| compound | system | method | remark | result |
|---|---|---|---|---|
| a free-standing (100) film of 6 cation layers cut from polar orthorhombic (Pca21) HfO2 | polar axis c, 1×2 cell, bare, doped with 1 Ce for Hf per 51 Å² cell, dopants in the outermost cation layer | one-shot HSE06 on r2SCAN+rVV10 orbitals and geometries | not checked against measurements; includes a lasting rearrangement of the host; the k-mesh can miss a band edge | ionisation energy (face near the dopants) 8.06 eV; ionisation energy (far face) 8.44 eV; electron affinity (face near the dopants) 3.45 eV; electron affinity (far face) 3.83 eV; calculated band gap (counting any surface states) 4.61 eV |
| splitting of adsorbed O₂ into 2 adsorbed oxygen atoms on the rhodium (111) surface carrying 3.0 PF₃ species per square nanometer | 1.01 nm² cell | harmonic transition-state theory on RPBE//rev-vdW-DF2 | - | log10 of the forward rate constant in s⁻¹ (200 °C) 12.2; log10 of the forward rate constant in s⁻¹ (300 °C) 12.4; log10 of the forward rate constant in s⁻¹ (400 °C) 12.5; log10 of the backward rate constant in s⁻¹ (300 °C, per site at unit coverages) -9.1 |